Calculated properties

When the Hf(Zr)–N(O) pair in monoclinic zirconium oxide (space group P2_1/c) (charge 0, spin 1/2, on the O site with 3 Zr at a mean 2.09 Å, about C1 symmetry, nucleus: Zr with 6 O at 2.07 to 2.28 Å and 1 N at 2.12 Å, 2.12 Å from the atom with the most spin) is calculated with PBEsol on HSE06 geometries (remark: this charge is never the stable one; the isotropic part lacks core polarization), the ⁹¹Zr anisotropic hyperfine coupling constant b (A∥ = a + 2b) is -1.73 MHz.
We ran hybrid DFT (HSE06) on the Zr(Al)–H(i) pair in sapphire (aluminium oxide) (charge -1, spin 1/2, about C1 symmetry, nucleus: Zr with 1 H at 1.77 Å and 6 O at 2.07 to 2.22 Å, part of the defect and with the most spin) (remark: hardly checked against measurements for such a metal; the orbital term is left out, and may be large; the isotropic part lacks core polarization) and found that its ⁹¹Zr anisotropic hyperfine coupling constant b (A∥ = a + 2b) is 25.0 MHz.
We ran r2SCAN on HSE06 geometries on the Ta(Hf)–Y(Hf) pair in HfZrO4 (HZO) (space group Pc) (polar orthorhombic phase, Hf and Zr in alternate (001) planes, charge +1, spin 1/2, about C1 symmetry, nucleus: Zr with 7 O at 2.04 to 2.26 Å, 3.13 Å from the atom with the most spin) (remark: a lower, rearranged state exists; the isotropic part lacks core polarization; in a test radical the isotropic part was over 25% off the all-electron value) and found that its ⁹¹Zr anisotropic hyperfine coupling constant b (A∥ = a + 2b) is -0.34 MHz.
When the As(Si)–Zr(Si) pair in low quartz (silicon dioxide) (charge 0, spin 1/2, about C1 symmetry, nucleus: Zr with 5 O at 1.92 to 2.84 Å, part of the defect, 3.25 Å from the atom with the most spin) is calculated with DD-PBE0 on HSE06 geometries (remark: this charge is never the stable one; the isotropic part lacks core polarization), the ⁹¹Zr anisotropic hyperfine coupling constant b (A∥ = a + 2b) is -0.19 MHz.
We ran hybrid DFT (HSE06) on the P(Si)–Y(Zr) pair in zircon (ZrSiO4) (charge +1, spin 1/2, about Cs symmetry, nucleus: Zr with 8 O at 2.06 to 2.28 Å, 2.28 Å from the atom with the most spin) (remark: the isotropic part lacks core polarization) and found that its ⁹¹Zr anisotropic hyperfine coupling constant b (A∥ = a + 2b) is 0.38 MHz.